DFT results

Formula & Symmetry & Method & Remark & ΔE$_f$ [eV/atom] \\
\hline
Au$_3$Ge & Pm$\bar{3}$m & PET-OMat-S (machine-learned potential) & - & 0.08 \\
Sr$_2$AlNbO$_6$ (strontium aluminum niobate) & C2/m & DFT-LDA & doubtful: it includes the strain energy of another functional's geometry & -3.43 \\
C$_{12}$H$_4$At$_4$Se$_2$S$_4$ & P$\bar{1}$ & rVV10 & doubtful: the cell isn't fully relaxed & 0.24 \\
AgScTe$_2$ & I$\bar{4}$2d & PET-OMat-S (machine-learned potential) & - & -0.67 \\
Pt$_5$Rh & Cmmm & HSE06 hybrid DFT & - & 0.00 \\
BaFPRu & P4/nmm & PET-MAD-S 1.6 (machine-learned potential) & - & -2.25 \\
Cs2ThBr6 & Fm-3m & MACE-MPA-0 (machine-learned potential) & - & -2.03 \\
Al$_2$Ge$_2$O$_7$ & P4$_3$2$_1$2 & r2SCAN meta-GGA & - & -2.30 \\